First-principles data

r2SCAN meta-GGA run on KRh2Sn (P63/mmc, No. 194) finished: mean atomic volume = 27.0 Å³ per atom
HSEsol run on Mg23HgZn8Te32 (P-42m, No. 111) finished: enthalpy of formation = -0.87 eV per atom